Calculated properties

Ir₉O in P2₁/m; r2SCAN meta-GGA; theoretical electronic band gap: 0.00 eV
K₂MnAs₂O₇ in P4̄2₁m; r2SCAN+U; shear modulus of elasticity: 19 GPa; Young's modulus (Y): 50 GPa
KTlLa₄O₄Te₃ in Cmmm; DFT (PBEsol); ΔH_f: -2.46 eV/atom
K₂Mo₃Te₄ in Pm3̄m; r2SCAN meta-GGA; ΔH_f: -0.55 eV/atom
Tl₂CdGeS₄ in I4̄2m; HSE06 with spin-orbit coupling; theoretical electronic band gap: 1.35 eV
NaSr₃SiS₃ in P1̄, neutral vacant sulfur site; r2SCAN meta-GGA; vacancy-induced change in total magnetic moment: 0.00 μ_B
Ni₁₂Ir₄Ge₁₀BAs₅ in P1; r2SCAN-L; volume per atom: 14.2 Å³/atom
KIn₃Ta₃WO₁₂ in R3̄m; r2SCAN meta-GGA; compression modulus: 143 GPa